DFT results

Compound, Symmetry, Case, Functional, Result
CsBaBi, P4/nmm, (102) face, r²SCAN, surface formation energy 0.26 J m⁻²
BaHfTe3, Pnma, (001) face, r²SCAN, surface formation energy 0.40 J m⁻²
SrPtH4, I4/mcm, -, DD-RSH-CAM with spin-orbit coupling, calculated energy gap 4.06 eV
gamma-Y2Si2O7, -, -, HSE06, calculated energy gap 6.73 eV